Computed values

At the PET-OMat-S (machine-learned potential) level, Li2AlGa2As in P3m1 (+3% biaxial strain in the (10-10) plane) shows a V/N of 19.1 Å³/atom. According to PET-MAD-S 1.6 (machine-learned potential), BaZrIn6 in P4/mmm (+1% uniaxial strain along [001]) has an elastic strain energy of 0.457 meV per atom and a σ_uniaxial (tensile > 0) of 0.584 GPa. At the SevenNet-l3i5 (machine-learned potential) level, cubic vanadium carbide shows an incompressibility of 306 GPa. At the PBE+D3(BJ) level, ZrPtSe4 in P-3m1, #164 (-1% uniaxial deformation along [11-20]) shows a calculated band gap of 0.00 eV.